First-principles data

ordered Zr0.5Ti0.5GeSi (space group C2, monoclinic); PBEsol; ΔE_f -0.58 eV atom⁻¹
TiGeSi (space group C2/c, monoclinic); RPBE (remark: doubtful: it includes the strain energy of another functional's geometry); ΔE_f -0.42 eV atom⁻¹
ordered WTe1.5S0.5 (space group Cm, monoclinic); LDA (remark: doubtful: it includes the strain energy of another functional's geometry); ΔE_f -0.31 eV atom⁻¹
ordered InP0.8As0.2 (space group R3m, rhombohedral); SevenNet-0 (machine-learned potential); ΔE_f -0.22 eV atom⁻¹
SnSi2Ge2 (space group Cm); LDA (remark: doubtful: it includes the strain energy of another functional's geometry); ΔE_f 0.08 eV atom⁻¹
rhombohedral WS2, sheet, 1-layer slab; PBE+D3(BJ); ΔE_f -0.87 eV atom⁻¹
ScCu2InO4 (space group P-3m1, trigonal); MACE-MPA-0 (machine-learned potential); ΔE_f -1.89 eV atom⁻¹
LuCuAuIn (space group F-43m, cubic); PBEsol; ΔE_f -0.49 eV atom⁻¹
Nb3CN2 (space group Amm2, orthorhombic); PBE; ΔE_f -0.88 eV atom⁻¹
ordered In0.5Al0.5P0.5As0.5 (space group P3m1, trigonal); PET-OMat-S (machine-learned potential); ΔE_f -0.37 eV atom⁻¹
Sn3SSe5 (space group R3, rhombohedral); PBE+D3(BJ); ΔE_f -0.40 eV atom⁻¹
Ge2BiSbSe5 (space group Cm, monoclinic); PBEsol; ΔE_f -0.24 eV atom⁻¹